Computed values

Ba2ZnTeF4 [Pm] was studied in r²SCAN, where its magnetic moment equals 0.00 μB/atom.
Within r²SCAN, Be4ZrN4 [P2/c, monoclinic] is found to have a magnetic moment of 0.00 μB/atom.
Mg16Cd7SnSe8S16 [Pm, monoclinic] was studied in HSEsol, where its magnetic moment equals 0.00 μB/atom.
RbZr2Ir3Pd2Al2As2 [P63/mmc] was studied in r²SCAN, where its magnetic moment equals 0.00 μB/atom.
Within r²SCAN, ScGa2Al [P4/mmm] is found to have a magnetic moment of 0.00 μB/atom.
Ti6InGa [Cmmm, orthorhombic] was studied in r²SCAN, where its magnetic moment equals 0.00 μB/atom.
RuRh [Pmma, orthorhombic] was studied in r²SCAN, where its magnetic moment equals 0.00 μB/atom.
Within r²SCAN, Ca2Ta(PO4)3 [Fddd, orthorhombic] is found to have a magnetic moment of 0.00 μB/atom.
Within B3LYP, Ca27SnC27Se8 [P-6m2] (remark: the magnetic order is undecided) is found to have a magnetic moment of 0.03 μB/atom.
Hf3SnS8 [P-3m1, trigonal] was studied in r2SCAN+rVV10, where its magnetic moment equals 0.00 μB/atom.
Within r²SCAN, MgSeO3·2H2O [P21/c, monoclinic] is found to have a magnetic moment of 0.00 μB/atom.
Co7Te3O20 [P2/m, monoclinic] was studied in r2SCAN+U, where its magnetic moment equals 0.03 μB/atom.